Computed values

compound	symmetry	functional	result
Na2PdO2	Immm	HSE	calculated minimum direct band gap 3.76 eV; calculated SOC-corrected band gap 3.11 eV
Cl<sub>6</sub>CrLiRb<sub>2</sub>	P-3m1, trigonal	r²SCAN+U+rVV10 shifted to the HSE06 gap	refractive index at 589 nm (E ⊥ c) 1.79; refractive index at 589 nm for light polarized along c 1.80
PbFe(SeO4)2	C2/m	r²SCAN+U	V/N 14.7 Å^3/atom
AgInNpS<sub>4</sub>	Imma, orthorhombic	r²SCAN shifted to the HSE06 gap	n(0) 2.54; optical dielectric constant 6.44; index of refraction at 589 nm 2.78; static electronic birefringence 0.117; Δn at 589 nm 0.187; lowest photon energy with direct absorption coefficient α<sub>dir</sub> ≥ 1 μm⁻¹ 2.26 eV